Computed values

| Formula | Symmetry | Case | Method | Mean atomic volume [Å³ per atom] |
|---|---|---|---|---|
| InScO3 | C2/m, #12 | under 5 GPa pressure | SevenNet-0 (machine-learned potential) | 12.6 |